sapphire (Al₂O₃), point defect In_Al, charge state -1, total spin 1/2, approximate point group C3 by DFT-HSE06 (remark: this charge is never the stable one) → integrated spin density summed over all Al sites 0.04 electrons, integrated spin density summed over all In sites 0.40 electrons, integrated spin density summed over all O sites 0.55 electrons